Relaxed structures from a DFT study of F on O's site next to N on O's site in TiO2 (I41/amd)

They can include metastable forms, forms that only their symmetry keeps from distorting, and reference structures, such as a clean host or a free molecule. Many lattices were held, and may come from another functional. Learned potentials proposed many of the starting structures, and made any amorphous part.

A supercell with the defect (1 F, 1 N, 106 O and 54 Ti atoms, charge +1, net moment 1 μB), relaxed in HSE06:
162
Lattice="-3.7775 7.5551 9.5809 -7.5551 3.7775 -9.5809 -13.2214 -1.8888 4.7904" pbc="T T T"
O -15.111 2.83 -6.408
O -11.335 2.825 -6.409
O -7.556 2.827 -6.407
Ti -13.223 2.836 -5.994
Ti -9.441 2.832 -5.993
Ti -5.661 2.836 -6
O -13.226 4.722 -5.571
O -9.456 4.72 -5.575
O -17.004 2.832 -4.012
O -13.231 2.834 -4.011
O -9.461 2.833 -4.015
O -5.665 2.847 -4
O -9.459 6.611 -4.015
Ti -17.008 4.716 -3.6
Ti -13.253 4.724 -3.601
Ti -9.527 4.719 -3.607
O -15.121 4.727 -3.179
O -11.36 4.724 -3.188
O -7.598 4.722 -3.2
O -13.217 0.938 -1.618
O -5.665 0.931 -1.617
O -1.89 0.946 -1.614
O -16.996 0.95 -1.616
O -9.438 0.951 -1.616
O -20.778 4.728 -1.616
O -17 4.712 -1.616
O -13.23 4.728 -1.62
O -9.476 4.724 -1.632
N -5.622 4.722 -1.59
O -13.223 8.498 -1.615
O -9.442 8.487 -1.614
Ti -15.114 0.938 -1.206
Ti -11.332 0.937 -1.2
Ti -7.553 0.935 -1.202
Ti -3.781 0.93 -1.206
Ti -18.879 4.723 -1.204
Ti -15.117 4.727 -1.199
Ti -11.352 4.729 -1.183
Ti -11.334 8.502 -1.197
Ti -7.603 4.725 -1.137
O -18.907 2.833 -0.815
O -15.076 2.831 -0.795
O -11.326 2.831 -0.779
O -7.513 2.838 -0.784
O -3.799 2.828 -0.777
O -18.882 6.605 -0.775
O -15.115 6.609 -0.777
O -11.342 6.614 -0.776
O -7.517 6.605 -0.785
O -11.331 10.388 -0.779
O -15.104 0.949 0.778
O -11.32 0.941 0.779
O -7.555 0.945 0.778
O -3.778 0.936 0.787
O -18.888 4.709 0.789
O -15.105 4.716 0.776
O -11.318 4.723 0.776
O -7.602 4.722 0.793
O -15.11 8.494 0.783
O -11.335 8.501 0.781
Ti -19.065 2.831 1.16
Ti -14.949 2.828 1.162
Ti -11.257 2.824 1.18
Ti -7.523 2.816 1.203
Ti -3.769 2.774 1.223
Ti -22.668 6.61 1.2
Ti -18.889 6.607 1.196
Ti -15.106 6.601 1.2
Ti -11.328 6.615 1.2
Ti -7.551 6.624 1.211
Ti -15.109 10.362 1.204
Ti -11.334 10.383 1.199
F -16.968 2.834 1.488
O -13.182 2.833 1.585
O -9.429 2.822 1.615
O -5.662 2.847 1.614
O -20.777 6.606 1.614
O -16.999 6.606 1.617
O -13.221 6.608 1.618
O -9.444 6.627 1.618
O -13.221 10.387 1.614
O -15.105 2.832 3.11
O -11.331 -0.945 3.174
O -11.328 2.835 3.172
O -7.549 2.832 3.175
O -3.778 2.823 3.175
O -18.887 6.619 3.172
O -15.112 6.604 3.176
O -11.331 6.61 3.177
O -7.553 6.616 3.175
Ti -13.22 -0.947 3.59
Ti -9.445 -0.943 3.589
Ti -13.197 2.836 3.62
Ti -9.438 2.84 3.611
Ti -5.666 2.842 3.607
Ti -1.877 2.838 3.598
Ti -20.776 6.616 3.588
Ti -17.003 6.624 3.584
Ti -13.224 6.616 3.591
Ti -9.451 6.617 3.594
Ti -5.67 6.611 3.601
Ti -16.925 2.835 3.751
O -13.223 0.945 4.009
O -9.442 0.944 4.012
O -17.021 4.725 4.014
O -13.223 4.721 4.01
O -9.438 4.726 4.011
O -5.659 4.726 4.014
O -20.776 8.497 4.011
O -16.996 8.499 4.012
O -13.22 8.498 4.01
O -9.439 8.505 4.016
O -13.214 -0.945 5.57
O -16.933 2.833 5.602
O -13.233 2.833 5.558
O -9.445 2.835 5.566
O -5.676 2.838 5.568
O -20.778 6.608 5.568
O -16.998 6.617 5.576
O -13.217 6.612 5.571
O -9.448 6.615 5.571
O -5.669 6.614 5.573
Ti -13.224 0.929 5.988
Ti -13.22 4.736 5.99
Ti -9.445 4.73 5.989
Ti -5.666 4.729 5.995
Ti -16.997 4.777 6.017
Ti -20.773 8.501 5.984
Ti -16.994 8.518 5.993
Ti -13.219 8.504 5.987
Ti -9.443 8.504 5.986
O -15.107 0.925 6.405
O -11.334 0.955 6.406
O -18.885 4.711 6.408
O -15.106 4.742 6.41
O -11.333 4.72 6.406
O -7.557 4.727 6.408
O -3.779 4.727 6.409
O -22.663 8.493 6.408
O -18.888 8.496 6.405
O -15.108 8.5 6.406
O -11.331 8.509 6.404
O -7.554 8.506 6.407
O -16.998 4.737 7.969
O -13.218 4.713 7.966
O -9.445 4.72 7.964
Ti -15.1 4.721 8.388
Ti -11.329 4.719 8.384
Ti -7.556 4.719 8.379
O -15.114 2.834 8.8
O -18.889 6.612 8.803
O -15.101 6.609 8.803
O -11.333 6.608 8.801
O -7.555 6.607 8.804
O -15.109 4.72 10.362
O -11.333 4.719 10.36
Ti -18.883 6.615 10.781
Ti -15.107 6.607 10.779
Ti -11.333 6.602 10.779
O -16.998 6.613 11.197
O -13.22 6.608 11.197
O -9.446 6.609 11.196
